Simulation summary

[harmonic transition-state theory on RPBE//rev-vdW-DF2] RhCl(CO)₂* → RhCl(CO)* + CO* on C₂H₅-precovered Rh(111) (5.0 C₂H₅/nm²), 1.01 nm² cell (remark: the saddle has no imaginary mode on a rigid slab; may be too fast, as any rise to the separated fragments isn't counted): log10 γ (reaction probability per gas-phase collision with the surface, no blocking by the layer, 300 °C) = -7.9
[rev-vdW-DF2] the reaction MoCp(CO)2(NO)* → MoCp(CO)(NO)* + CO* on Mo(321) precovered with 10.8 O per nm², 1.67 nm² cell (remark: this method missed its lab check on clean surfaces' barriers): transition-state energy relative to the adsorbed reactant = 0.89 eV, apparent activation barrier, referenced to the gas-phase reactant = -2.23 eV, transition-state destabilization relative to the clean surface, both energies referenced to the gas (positive = less stable) = 3.59 eV
[r²SCAN] hexagonal La₂O₃ (P3̄m1, #164), Al-Hf pair (Al_La–Hf_La), charge -1, C1 symmetry, local vibrational mode: the 3rd highest of 4 found about its light atoms, mostly of atoms other than the defect's Al: mode kinetic energy fraction on O at 1.78 Å from the defect's Al = 0.32, mode kinetic energy fraction on O at 1.79 Å from the defect's Al = 0.28, mode kinetic energy fraction on O at 1.83 Å from the defect's Al = 0.13, mode kinetic energy fraction on O at 1.77 Å from the defect's Al = 0.12, fraction of the mode's kinetic energy localized on the defect's Al atom = 0.07
[binary-encounter-Bethe (BEB) theory on G0W0 levels//ωB97X-D3(BJ)] gaseous Ge(CH2SiMe3)Cl3, name: trichloro(trimethylsilylmethyl)germane (remark: not checked against measurements): electron energy at the peak of the ionisation cross section = 68 eV
[r²SCAN] Ga_As near the interface of Al₂O₃-capped, cation-terminated In₀.₅Ga₀.₅As(001), 4.7 Å into the In0.5Ga0.5As from interface 2, the lower cation-terminated (001) face of In0.5Ga0.5As against Al2O3, at a site bonded to 2 Ga + 2 In (remark: one site in one model; one charge is only metastable; the same calculation in HSE06 missed its lab check): defect transition level (-1/-2) above EV of In₀.₅Ga₀.₅As = 0.52 eV
[RPBE//rev-vdW-DF2] reaction SiH4* + F* → SiH3* + HF* on Si-terminated MnP-type RhSi(011) (axes b < a < c) precovered with 10.1 F per nm², 1.58 nm² cell (remark: the layer has a lower arrangement that the search missed; the barrier may be too high, as the path starts above the reactants' lowest state; the surface itself rearranges; the layer rearranges into a lower form than its reference; may include a further rebuilding of the surface; it binds differently on the clean surface; the clean surface's value is doubtful): transition-state destabilization relative to the clean surface, both energies referenced to the gas (positive = less stable) = 2.23 eV
[r²SCAN] alpha-Al2O3 (R-3c), Cu on Al's site, net spin 2 μB at charge 0 and 1 μB at charge -1 (remark: this method missed its lab check): charge-state transition level (0/-) referenced to the VBM = 2.36 eV, charge-state transition level (0/-) under the CBM = 4.79 eV
[r²SCAN] hexagonal Zr (P6₃/mmc, #194), Y impurity (remark: this method missed its lab check on differences between solutes): Q_vac (equilibrium, from the most stable site) = 2.89 eV
[r²SCAN] Ga₂O₃ with an amorphous structure, Ga atom (neighbours O at 1.90, 1.90, 1.93, 2.01 and 2.03 Å; nearest metal Ga at 2.86 Å; 3.57 Å from the defect) at an O vacancy (charge +2; the missing O was bonded to 3 Ga; nearest metals Ga at 1.4 Å, Ga at 2.0 Å, Ga at 2.3 Å, Ga at 2.7 Å and Ga at 3.3 Å) (remark: such values missed their lab check; a learned potential made the glass): ⁷¹Ga quadrupole coupling C_Q (eQV_zz/h) = -17.8 MHz, asymmetry parameter η of the electric field gradient tensor = 0.89
[r2SCAN+rVV10] Ga/V co-substituted Pca2₁ ZrO₂ (Ga on 9.38% of cation sites, V on 9.38% of cation sites), stress-free, one quasi-random Zr26Ga3V3O64 cell, single domain, axis 1 the long one and 3 along the polarization as counted from fluorite (remark: not checked against measurements; the polar phase is strongly distorted): elastic stiffness C44 = 69 GPa, elastic stiffness C55 = 40 GPa, elastic stiffness C66 = 74 GPa
[PBEsol on r2SCAN geometries] hexagonal WC (P6̄m2, #187), vacancy-mediated migration of La, on W's site, paired with a vacancy of W (remark: not checked against measurements; activation energies built on it missed their lab check): barrier to migration parallel to the (001) plane = 5.30 eV, upper bound on the migration barrier for three-dimensional diffusion = 5.30 eV, energy of the highest solute–vacancy exchange transition state above the lowest-energy solute–vacancy pair = 1.42 eV
[LAK on r2SCAN geometries] amorphous oxide with a metal composition of In:Ga:Zn = 1:4:1, Ga atom (bonded to 5 O; 3.50 Å from the defect) at interstitial H (charge +1; as a hydroxyl; nearest metals Ga at 2.4 Å, Zn at 2.5 Å, Ga at 3.1 Å, Ga at 3.2 Å and Ga at 3.3 Å) (remark: such values missed their lab check; a learned potential made the glass; includes a lasting rearrangement of the glass; the sign means little, as η is near 1): ⁷¹Ga quadrupole coupling C_Q (eQV_zz/h) = -6.7 MHz
[HSE06 on r2SCAN geometries] amorphous In-Ga-Zn oxide (In:Ga:Zn = 10:1:1), In atom (neighbours O at 2.11, 2.12, 2.13, 2.21 and 2.21 Å; nearest metal In at 3.21 Å; 4.72 Å from the defect) at an O vacancy holding one H (charge 0; as H on metal; the missing O was bonded to 4 In; nearest metals In at 1.9 Å, In at 2.0 Å, In at 2.5 Å, In at 2.9 Å and In at 4.1 Å) (remark: not checked against measurements; a learned potential made the glass; it may ionize in a larger cell; this method's Ga and In couplings were 30 to 70% too small in two measured radicals; the isotropic part lacks core polarization; this form is never the stable one in HSE06): A_iso(¹¹⁵In) = 48.0 MHz, smallest-magnitude principal value of the ¹¹⁵In hyperfine tensor = 45.9 MHz, ¹¹⁵In hyperfine coupling tensor principal component (intermediate in magnitude) = 46.1 MHz, largest-magnitude principal value of the ¹¹⁵In hyperfine tensor = 52.0 MHz
[PBEsol on HSE06 geometries] beta-Si3N4 (P63/m), vanadium (V, which isn't a vacancy) on Si's site, charge -1, spin 1, about Cs symmetry, nucleus: N with 2 Si at 1.69 Å and 1 V at 1.94 Å, 1.94 Å from the atom with the most spin (remark: the sign means little, as η is near 1): CQ(¹⁴N) = -1.21 MHz
[r2SCAN+rVV10] α-cristobalite SiO₂(101) with a single-silanol density of 4.9 nm⁻², reaction O-WF5* + HCOOH → O-WF4(O2CH)* + HF (co-reactant's ligand exchange; following O-H* + WF6 → O-WF5* + HF; the grafted W is bonded to one O of the surface), 1.63 nm² cell: energy of the slab's highest occupied state with respect to vacuum after reaction and desorption of any gaseous byproduct = -8.26 eV, vacuum-referenced LUMO level of the slab after the step and desorption of any gaseous product = -5.12 eV, reaction-induced change in the cell's outward surface dipole, with any gaseous byproduct removed, relative to the surface before the step = 0.08 e Å
[HSE06] near-interface oxygen vacancy in the Al₂O₃/Ga-terminated GaAs(001) stack, 0.1 Å into the amorphous Al2O3 from interface 1, the upper cation-terminated (001) face of GaAs against Al2O3 (remark: one site in one model; one charge is only metastable; includes a wider rearrangement of the stack; a lower structure may be missing; this method missed its lab check): defect transition level (+2/0) above EV of GaAs = 1.29 eV
[r²SCAN] SiO2 on Si0.75Ge0.25(001) strained to Si, Si dangling bond (backed by two Si and one Ge, a model of the Pb1 centre) near the interface, 1.0 Å into the Si0.75Ge0.25 from interface 1, total charge 0, reaction: Si-Cl + H2O → Si-OH + HCl (remark: one path at one site in one model; an end point may not be fully relaxed; only H's modes are counted, with one too many at the saddle; not checked against measurements): forward-barrier shift from zero-point motion with hydrogen = 0.003 eV, zero-point energy of the transition state minus that of the reactant state, with deuterium = 0.002 eV, zero-point energy correction to the reverse barrier for hydrogen = 0.108 eV, zero-point energy correction to the reverse barrier for deuterium = 0.076 eV, reaction-energy shift from zero-point motion for ¹H = -0.105 eV, ZPE correction to the reaction energy (D) = -0.074 eV
[PBEsol ΔSCF on r2SCAN geometries] monoclinic HfO₂(010) slab contacted on both sides by TiN(001), Ti atom (bonded to 5 N at 2.05 to 2.12 Å; 2.3 Å from the defect's centre; in the electrode's outer plane) at an O vacancy (2.2 Å into the monoclinic HfO2(010) from the electrode's outer plane) in a stack (remark: atoms' shifts narrowly missed their lab check; one small model of the interface; the stack has a lower, rebuilt form): Ti 2p3/2 BE (vs. EF, calibrated to one measured line) = 455.49 eV, EB(Ti 2p) − mean EB(Ti 2p, defect-free electrode interior) = -0.03 eV, initial-state term of the Ti 2p XPS chemical shift, measured from the mean peak position within the electrode of the model without the defect = -0.04 eV, final-state (FS) part of the titanium 2p photoemission shift from the average line inside the electrode before the defect is introduced = 0.01 eV
[r²SCAN] Be_Ni substitutional defect in amorphous Ni₅₀Ta₅₀, mean over sites (remark: not checked against measurements; a learned potential made the glass; only 2 sites gave a value; sites were chosen for an easy hop of the host's atom): Eb(solute–V_Ni), neighbouring pair, positive for attraction = -0.20 eV, activation barrier for a jump into an adjacent vacant Ni site = 1.63 eV
[B2GP-PLYP-D3(BJ)//ωB97X-D3(BJ)] gas-phase dissociative ionization e⁻ + SiCl3(iPr-amd) → SiCl3⁺ + iPr-amd + 2 e⁻, iPr-amd: N,N'-diisopropylacetamidinato (remark: not checked against measurements): minimum energy thermochemically required for the reaction at 0 K = 12.23 eV
[r2SCAN+rVV10] O₃/(2×2)-O/Pt(111) with a quarter monolayer of fcc-site O, coverage 0.94 per nm², reacted: split into O2 (on Pt) and O (on Pt), 1 O-O bond opened (remark: not checked against measurements; other products may be lower): reactive adsorption energy relative to the gas-phase molecule (negative = exothermic) = -2.54 eV
[CCSD(T)//ωB97X-D3(BJ)] the gas-phase dissociative electron attachment e⁻ + YCl2(OtBu) → YCl2⁻ + OtBu (remark: not checked against measurements): minimum energy thermochemically required for the reaction at 0 K = 3.67 eV
[r2SCAN+rVV10//rev-vdW-DF2] SiH₂CH₃* on Si-terminated IrSi(011) (b < a < c) at a preadsorbed Ir coverage of 19.1 nm⁻², 1.57 nm² cell (remark: the same calculation in rev-vdW-DF2 missed its lab check on clean surfaces; an adsorbed state may be short-lived): E_f [CH₄(g)/SiH₄(g)/H₂(g) reference] = -1.39 eV, adsorption energy difference from the bare surface (positive if weaker) = 0.19 eV
[LAK on r2SCAN geometries] amorphous oxide with a metal composition of In:Ga:Zn = 3:2:1, O atom (bonded to 2 In and 2 Ga; 3.69 Å from the defect) at interstitial H (charge -1; as H on metal; nearest metals In at 1.8 Å, In at 1.9 Å, Ga at 2.9 Å, Ga at 3.0 Å and Ga at 3.1 Å) (remark: such values missed their lab check; a learned potential made the glass; usually not the lowest form at this charge; includes a lasting rearrangement of the glass): NQCC C_Q for ¹⁷O = -2.61 MHz
[r2SCAN with half a core hole] amorphous In-Ga-Zn oxide (In:Ga:Zn = 5:1:6), O atom (neighbours Zn at 1.96 Å (which has 4 O), Zn at 2.02 Å (4 O), Zn at 2.08 Å (3 O), In at 2.26 Å (6 O); 2.35 Å from the defect) at an O vacancy (charge 0; the missing O was bonded to 4 Zn; nearest metals Zn at 1.6 Å, Zn at 1.6 Å, Zn at 1.7 Å, Zn at 2.1 Å and Ga at 3.5 Å), 1 eV broadening, energy scale calibrated to ZnO's measured peak (remark: such values missed their lab check; a learned potential made the glass): O K-edge XANES onset energy at σ = 0.25 Mb = 531.83 eV, normalized first moment of the O K-edge XAS spectrum over 528–548 eV = 538.36 eV, O K-edge XAS peak position (1st of 2 peaks) = 534.4 eV, O K-edge absorption peak energy (2nd of 2 peaks) = 543.5 eV
[HSE06 on r2SCAN geometries] indium zinc oxide (amorphous, 2 In per 1 Zn), O atom (neighbours Zn at 1.98 Å (which has 4 O), In at 2.17 Å (5 O), In at 2.21 Å (6 O), In at 2.32 Å (6 O); 2.87 Å from the defect) at interstitial H (charge -1; as H on metal; nearest metals In at 1.8 Å, Zn at 2.2 Å, Zn at 2.5 Å, In at 2.7 Å and In at 3.0 Å) (remark: such values missed their lab check; a learned potential made the glass; usually not the lowest form at this charge; includes a lasting rearrangement of the glass; the sign means little, as η is near 1): NQCC C_Q for ¹⁷O = -2.34 MHz, asymmetry parameter η of the electric field gradient tensor = 0.90
[HSE06] WO3 (P21/c), interstitial Fe: nearest-neighbour Fe–O distance, charge state +6 = 1.85 angstrom, nearest-neighbour Fe–O distance, charge state +4 = 1.76 angstrom, nearest-neighbour Fe–O distance, charge state +3 = 2.02 angstrom, nearest-neighbour Fe–O distance, charge state +2 = 2.04 angstrom, nearest-neighbour Fe–O distance, charge state +1 = 2.09 angstrom
[HSE06 on r2SCAN geometries] single interstitial Y atom in a-AlN, Fermi level at mid-gap (remark: not checked against measurements; a learned potential made the glass): lowest-energy charge state = 1 e
[r2SCAN+rVV10] H-covered 4H-SiC(0001) with one adatom bound to each topmost Si, etch step (*C)3Si• + CCl4(g) → (*C)3SiCl + CCl3(g) (the dangling bond taking Cl from CCl4), 0.98 nm² cell (remark: on the hexagonally stacked one of this polytype's two terraces): vacuum-referenced highest occupied eigenvalue of the slab prior to the step = -5.37 eV, LUMO level of the slab before the etch step (E_vac = 0) = -3.63 eV, slab HOMO energy vs. vacuum after reaction, with any gas-phase product removed = -6.28 eV, vacuum-referenced energy of the slab's lowest unoccupied state after reaction and desorption of any volatile product = -3.46 eV
[r2SCAN ΔSCF] orthorhombic Hf₀.₅Zr₀.₅O₂ capacitor with W(001) electrodes and 6.0 excess oxygen atoms per nm², W atom (bonded to 2 O at 2.07 to 2.20 Å and 6 W at 2.52 to 3.19 Å; 2.1 Å from the defect's centre; in the electrode's outer plane that the polarization points away from) at an O vacancy (1.4 Å outside the electrode's outer plane that the polarization points away from) in a stack (remark: atoms' shifts narrowly missed their lab check; one small model of the interface; the stack has a lower, rebuilt form; atoms move off their sites; the defect has rebonded away from its first site): W 4f7/2 BE (vs. EF, calibrated to one measured line) = 31.34 eV, EB(W 4f) − mean EB(W 4f, defect-free electrode interior) = 0.35 eV
[PBE0-D3(BJ)//ωB97X-D3(BJ)] gas-phase dissociative electron attachment e⁻ + YCl2(NHtBu) → YCl(NHtBu) + Cl⁻ (remark: not checked against measurements): minimum energy thermochemically required for the reaction at 0 K = 1.80 eV
[PBEsol] clean 2×1-reconstructed Si(001) surface, band of the antisymmetric N-H stretch of NH2 bonded to Ge (one mode per cell) at the reacting site after the step NH3(g) → NH2* + H* (at neighbouring atoms of two dimers in one row (bare Ge and bare Ge)), 2.4 nm² cell (remark: not checked against measurements; the product may have lower forms): absolute IR intensity A per cell (E-field perpendicular to the surface) = 2.7 km/mol